formula & symmetry & case & functional & percentage ratio of third-order to harmonic forces under classical thermal sampling & percentage of the inverse lifetime of heat-carrying phonons due to four-phonon collisions & tunnelling contribution as a percentage of thermal conductivity \\
\hline
SrGeS2 & Pmc21 & at 300 K & r2SCAN & 20 & 6 & 6 \\
orthorhombic Mg2NiO3 & #71 & T/K = 300 & r2SCAN+U & 15 & 6 & 1 \\